Computed values

With LAK on r2SCAN geometries, we obtain for an In atom (neighbours O at 2.05, 2.18, 2.18, 2.18 and 2.41 Å; nearest metal Zn at 3.18 Å; 6.72 Å from the defect) at an O vacancy holding one H (charge 0; as H on metal; the missing O was bonded to 3 In; nearest metals In at 2.1 Å, In at 2.1 Å, In at 2.2 Å, In at 3.1 Å and Zn at 3.5 Å) in indium zinc oxide (amorphous, 5 In per 1 Zn) (remark: not checked against measurements; a learned potential made the glass; the structure isn't a minimum in HSE06; it may ionize in a larger cell; the isotropic part lacks core polarization; this form is never the stable one in HSE06) a Fermi contact term for ¹¹⁵In of 126 MHz, a ¹¹⁵In hyperfine interaction along the principal axis of weakest coupling of 123 MHz, a principal hyperfine parameter Aii of ¹¹⁵In (second largest in magnitude) of 123 MHz and a ¹¹⁵In HFCC (largest-magnitude principal component) of 131 MHz. With r²SCAN, we obtain for an O atom (bonded to 2 In and 1 Zn; 3.13 Å from the defect) at an O vacancy (charge 0; the missing O was bonded to 1 In, 1 Ga and 1 Zn; nearest metals Ga at 1.7 Å, Zn at 1.8 Å, Zn at 2.6 Å, In at 2.9 Å and Ga at 3.7 Å) in amorphous In-Ga-Zn oxide (In:Ga:Zn = 2:1:2) (remark: such values missed their lab check; a learned potential made the glass) a C_Q(¹⁷O) of 5.25 MHz and a quadrupolar asymmetry of 0.28. With HSE, we obtain for Mg on In's site next to Zn on In's site in bixbyite In2O3 (space group Ia-3) (charge -1, spin 1/2, on the In site with 6 O at a mean 2.18 Å and the In site with 6 O at a mean 2.19 Å, about C1 symmetry, nucleus: Mg with 6 O at 2.10 to 2.18 Å, part of the defect, 2.18 Å from the atom with the most spin) (remark: this charge is never the stable one; the isotropic part lacks core polarization) a ²⁵Mg isotropic hyperfine coupling constant of 2.04 MHz and a ²⁵Mg axial hyperfine parameter b (A∥ = a + 2b) of -0.25 MHz. Calculations on the etch step (*Ge)2(*GeH)GeBr + HBr(g) → (*Ge)(*GeH)GeBr2 + *GeH (HBr breaking the Ge-Ge back bond) on Ge(100)-2×1 with the dangling bond of every dimer atom saturated by one H (lateral cell size: 1.28 nm²) with r2SCAN+rVV10 yield a zero-point term in the energy of reaction, referenced to the separated reactants of 0.05 eV. With r2SCAN-D4/SMD//B3LYP-D4, we obtain for the HF-mediated splitting of the Ge–O bond in the GeF3-OSi(OH)3 cluster model of germanium silicate in aqueous media (associative pathway, 3 additional explicit waters, etchant concentration 1 mol/L) (remark: this method missed its lab check) a Gibbs free energy of the product complex relative to the separated reactants at 25 °C of -58.2 kJ/mol. With harmonic transition-state theory on RPBE//rev-vdW-DF2, we obtain for the reaction Ru(chd)(CO)3* → Ru(chd)(CO)2* + CO* on Al-terminated RuAl(100) precovered with 6.2 CH3 per nm² (1.61 nm² cell, chd: 1,3-cyclohexadiene) (remark: may be too fast, as any rise to the separated fragments isn't counted) a log10 of the reactive uptake coefficient at 300 °C, excluding site blocking by the layer of -46.8. Calculations on bulk Ge (Fd-3m) containing Cd_Ge defects at a site fraction of 0.781% (3.4×10²⁰ cm⁻³) (neutral dopants in a periodic supercell, undoped r2SCAN lattice parameters, without SOC, CBM taken at L) with TASK on r2SCAN geometries (remark: not checked against measurements) yield a rigid-band EV − EF of the undoped host at the same hole density of 0.361 eV and a DOS(EF) of the pristine host under equivalent rigid-band hole doping of 3.1e+21 per eV per cm³. With transition-state theory on HSE06-D3(BJ)//r2SCAN+rVV10, we obtain for the etch step (*O)2(*S)SiF + H(g) → (*O)2SiHF + *S• (H• breaking the Si-S back bond, from the Si side; S in place of one of the site's O neighbours) on α-cristobalite SiO2(101) with 4.9 single silanols per nm² (1.63 nm² cell) (remark: this method missed its lab check on barriers; a lower path may exist; semilocal DFT tends to lower or remove radicals' barriers) a common logarithm of the rate in s⁻¹ per empty site for crossing the barrier from the gas at 1 Torr and 25 °C of -4.5, a common logarithm of the rate in s⁻¹ per empty site for crossing the barrier from the gas at 1 Torr and 250 °C of -0.6 and a common logarithm of the rate in s⁻¹ per empty site for crossing the barrier from the gas at 1 Torr and 600 °C of 1.5. Calculations on the band of the wag of NH2 bonded to Hf and Si (mixed with the skeletal bend at Si bonded to four N; the lower in wavenumber of 2 such; one mode per cell) at the reacting site before the step N-H* + N-Hf(NH2)3* → (N)2Hf(NH2)2* + NH3 (earlier: HfCl4 binds at N-H and loses Cl as HCl, then NH3 replaces the grafted group's Cl with NH2, releasing HCl (three times)) on β-Si3N4(0001) functionalized with NH2 at 6.0/nm² and NH at 6.0/nm² (slab model with a cell area of 1.5 nm²) with r2SCAN+rVV10 (remark: such values missed their lab check in r2SCAN+rVV10; less sure, as it couples to atoms that were held) yield a harmonic wavenumber of 772 1/cm. With r²SCAN, we obtain for As on N's site next to B on Ga's site in wurtzite GaN (space group P63mc) (charge +2, C1 symmetry, atom: the defect's B, with 3 N and 1 As as neighbours) a highest local vibrational mode (LVM) frequency with only this atom allowed to move of 785 1/cm, an Einstein wavenumber along the intermediate principal axis (all other atoms fixed) of 781 1/cm and a lowest vibrational wavenumber from the single-atom partial Hessian (all other atoms frozen) of 563 1/cm. Calculations on the La–Al complex (La(Zr)–Al(Zr)) in ordered Hf0.5Zr0.5O2 (space group No. 7) (polar orthorhombic phase, Hf and Zr in alternate (001) planes, charge -1, spin 1/2, about C1 symmetry, nucleus: La with 8 O at 2.31 to 2.90 Å, part of the defect, 4.48 Å from the atom with the most spin) with PBEsol on HSE06 geometries (remark: this charge is never the stable one) yield a Voronoi spin population of the atom of 0.021 electrons. Calculations on Si-Ge bond breaking by HF(aq) plus H3O⁺(aq) in SiGe modeled as a SiH2(GeH3)-GeH3 cluster (extra explicit H2O: 3, etchant: 1 mol/L, preassociated, mechanism: associative) with PBE0-D3(BJ)/SMD//B3LYP-D4 (remark: this method missed its lab check; no saddle was found, so a constrained structure stands in for it; in ωB97M-V/SMD it lies below a neighboring minimum, so is no barrier from that side) yield a Gibbs energy at 25 °C of the second transition state, where the silicon–germanium bond breaks, referenced to infinitely separated reactants of 140.5 kJ/mol. Calculations on the reaction Rh(CH2CHCHCH2)(Cp)* → Rh(Cp)* + CH2CHCHCH2* on Rh(211) precovered with 7.9 NH per nm² (periodic surface cell of 1.78 square nanometres) with harmonic transition-state theory on optB88-vdW//rev-vdW-DF2 (remark: the same calculation in rev-vdW-DF2 missed its lab check on clean surfaces' barriers; may be too fast, as any rise to the separated fragments isn't counted) yield a log10 of the forward rate coefficient in s⁻¹ at 200 °C of 6.2, a log10 of the forward rate coefficient in s⁻¹ at 300 °C of 7.2, a log10 of the forward rate coefficient in s⁻¹ at 400 °C of 7.9 and a log10 of the reactive uptake coefficient at 300 °C, excluding site blocking by the layer of -0.8. Calculations on the Zr–La complex (Zr(Al)–La(Al)) in α-Al2O3 (charge 0, spin 1/2, about C3 symmetry, nucleus: Zr with 6 O at 2.08 to 2.13 Å, part of the defect and with the most spin) with HSE (remark: not checked against measurements) yield a ⁹¹Zr quadrupole coupling constant CQ of 7.98 MHz and a η_EFG of 0.00. With rev-vdW-DF2 on r2SCAN+rVV10 geometries, we obtain for the reaction Si-Si + HCl → Si-Cl + H-Si of one molecule with one Si-Si bond in SiOₓ (amorphous, x = 1.75, cell formula Si40O70) (bond length 2.3 Å (site chosen for a low product energy), attacked Si bonded to 3 O and 1 Si, leaving Si bonded to 3 O and 1 Si, angles to the bond 110°, 110° and 111°) (remark: not checked against measurements; the glass is a bond-switching model) an energy of the pre-reaction complex relative to the gas-phase molecule and the bare glass of -0.40 eV. With ωB97M-V/C-PCM//B3LYP-D4, we obtain for the Si-O bond cleavage of cluster Si(C6H5)(OH)2-OSiH3 (modelling a low-k film or a silane monolayer) by aqueous HF with H3O⁺ (extra explicit H2O: 3, etchant: 1 mol/L, preassociated, mechanism: associative) (remark: this method missed its lab check; the change with temperature is unreliable) a log10 of the Eyring rate constant per bond (s⁻¹) at 80 °C and 1 M preassociated etchant of 1.9. Calculations on the reaction In(CH3)3(g) → In(CH3)2* + CH3* (dissociative adsorption; In(CH3)2 goes to the P atom and CH3 to the Ga atom) at the two atoms of one dimer (bare Ga and bare P) on clean GaP(001)-(2×4) in the mixed-dimer model (2.36 nm² simulation cell) with RPBE//r2SCAN+rVV10 (remark: not checked against measurements) yield an energy of adsorption before reaction, with negative values for bound states of -0.12 eV. With rev-vdW-DF2, we obtain for the elementary step CH3OH(ad) → CH3O(ad) + H(ad) on acac-modified Mo(110) (ligand density 2.3 nm⁻²) (1.75 nm² cell, acac: acetylacetonate) (remark: this method missed its lab check on clean surfaces' barriers; the layer has a lower arrangement that the search missed; the barrier may be too high, as the path starts above the reactants' lowest state; the clean surface's cell may differ in width) a transition-state destabilisation relative to the clean surface, both energies referenced to the gas (positive = less stable) of 0.29 eV. Calculations on CH3CH2O adsorbed on Ir(111) precovered with 2.5 Me-amd per nm² (1.61 nm² cell, Me-amd: N,N'-dimethylacetamidinate) with rev-vdW-DF2 yield a d_min(O–Ir), adsorbate O to surface Ir of 2.03 Å, a longest intra-adsorbate C-H bond length of 1.13 Å, an intramolecular C–C bond length of the adsorbed species of 1.52 Å and an internal C-O bond length of the adsorbate of 1.40 Å. With r2SCAN+rVV10//rev-vdW-DF2, we obtain for SiH2Cl2 adsorbed on Ru/Si-terminated CsCl-type RuSi(110) precovered with 7.2 Cl per nm² (0.97 nm² cell) (remark: the same calculation in rev-vdW-DF2 missed its lab check on clean surfaces; the layer rearranges into a higher form than its reference, and a lower one may exist) a chemisorption or physisorption energy (negative if bound) of -0.66 eV. With r2SCAN-D4/SMD//B3LYP-D4 with 12 explicit outer waters, we obtain for the formation of [TaO(C2H4NO2)(OH)3]⁻ and 2 H2O from [TaO(OH)4(H2O)]⁻ and C2H5NO2 in water (ligand, in any protonation state: acetohydroxamate) (remark: not checked against measurements, and ωB97M-V/SMD's mean absolute error on binding constants is 2.5 log units) a common logarithm of the reaction equilibrium constant at 25 °C of 7.0. Calculations on the etch reaction ZnF2(s) + 2 CH3COOH(g) → Zn(CH3COO)2(g) + 2 HF(g) of bulk ZnF2 (space group P42/mnm) with RPBE//r2SCAN+rVV10 (remark: only r2SCAN+rVV10 has a lab check's verdict) yield an overall reaction energy per removed atom of 1.08 eV. With PBE0-D3(BJ)/SMD//B3LYP-D4 with no outer waters, we obtain for the aqueous conversion of [Hf(C9H6NO)(OH)(H2O)5]²⁺ (dodecahedral, singlet, ligand bound by 1 phenolic O and 1 ring N) to [Hf(C9H7NO)(OH)2(H2O)3]²⁺ (octahedral, singlet, ligand bound by 1 phenolic O, protonated at ring N) (balanced by liquid water; ligand, in any protonation state: 8-hydroxyquinolinate) (remark: not checked against measurements) a Gibbs energy change under standard-state conditions at 25 °C of -15.6 kJ/mol. Calculations on the H–La complex (H(i)–La(Hf)) in hafnon (HfSiO4) (charge +1, spin 1/2, about C1 symmetry, nucleus: Si with 4 O at 1.61 to 1.66 Å, 2.83 Å from the atom with the most spin) with PBEsol on HSE06 geometries (remark: the defect's images may have set the spin's place; the isotropic part lacks core polarization) yield a ²⁹Si Fermi contact term of 11.3 MHz and an axial component b of the ²⁹Si hyperfine tensor (A∥ = a + 2b) of -0.49 MHz. With RPBE//r2SCAN+rVV10, we obtain for the ligand transfer F* + NbCl5 → Cl* + NbFCl4, which hands Cl to a top Zr atom (originally bonded to 5 F and 3 O) on fluorinated monoclinic ZrO2(-111), with 18.0 F per nm² (1.33 nm² cell) (remark: not checked against measurements; the starting site has a lower form; the surface is metastable, as it has a lower form) an energy of adsorption before the reaction step (negative if bound) of 0.47 eV, an E(adsorbed products) − E(separated reactants) of 1.23 eV and a ΔE_rxn (separated reactants → separated products, lowest-energy surface configuration found) of 0.29 eV. With r2SCAN+rVV10, we obtain for polar orthorhombic (Pca21) HfO2 with Ba on 6.25% of the cation sites and compensating vacancies on 3.12% of the O sites ((111) film at 0% biaxial strain, one quasi-random Hf30Ba2O62 cell) (remark: not checked against measurements) an a-axis lattice parameter of 5.280 Å, a lattice constant b of 5.011 Å and a unit-cell dimension along the c axis of 5.101 Å. Calculations on the reaction C-H* + ZnEt2 → C-ZnEt* + C2H6 (ligand exchange on a hydrogen-ended surface) on diamond(111), with one H on each top C atom (0.88 nm² cell) with ωB97M-V//r2SCAN+rVV10 with a CCSD(T) cluster correction (remark: not checked against measurements) yield an energy of adsorption before reaction, with negative values for bound states of -0.58 eV, an energy of reaction between isolated reactants and isolated products of -0.25 eV, a reaction energy excluding product desorption (separated reactants to adsorbed products) of -0.56 eV and a desorption energy of the gaseous product of 0.31 eV. Calculations on the reaction Al(dmap)I2* → Al(dmap)I* + I* on Al/Ni-terminated NiAl(110) (dmap: 1-dimethylamino-2-propoxide) with optB88-vdW//rev-vdW-DF2 (remark: the same calculation in rev-vdW-DF2 missed its lab check; the barrier may be too low, as DFT didn't follow the whole path) yield an ETS − E(gas-phase reactant) of -1.75 eV. With r²SCAN, we obtain for a Zn atom (with a share of the trapped electrons; neighbours O at 1.91 and 1.91 Å; nearest metal Ga at 2.45 Å; 1.52 Å from the defect) at an O vacancy (charge 0; the missing O was bonded to 1 Ga and 3 Zn; nearest metals Zn at 1.5 Å, Ga at 1.6 Å, Zn at 2.0 Å, Zn at 2.7 Å and Zn at 3.5 Å) in amorphous multicomponent oxide with In, Ga and Zn cations in a mole ratio of 1:3:6 (remark: a learned potential made the glass) an excess s-electron population in the atomic sphere over that of the same atom in the absence of the defect of 0.07. With r2SCAN+rVV10, we obtain for amorphous Si2N2O with 1.7 NH2/nm², 3.4 OH/nm² and 3.4 NH/nm², after uptake of 0.8 HF/nm² (in-plane supercell area: 1.18 nm2) (remark: a rebuilt layer, which a real surface needn't reach; one patch of a glass that a learned potential made; the starting surface has a lower form) a mean QTAIM (Bader) atomic charge of added H bonded to 1 N of 0.44 e and a mean H-N bond length for added hydrogen bonded to 1 N of 1.014 Å. With r2SCAN with semicore states, we obtain for an O atom (bonded to 1 In and 2 Ga at 1.85 to 2.11 Å) (the lower in coupling of 2 such) in indium gallium oxide (amorphous, 1 In per 2 Ga) (melt-quench model no. 5, without defects) (remark: such values missed their lab check; a learned potential made the glass) a C_Q(¹⁷O) of 5.50 MHz. With r²SCAN, we obtain for zinc blende ZnO doped with Y on 4.17% of cation sites, charge-compensated by cation vacancies on 2.08% of cation sites (fully relaxed, single Zn45Y2O48 SQS) (remark: not checked against measurements) an a-axis lattice parameter of 4.564 Å.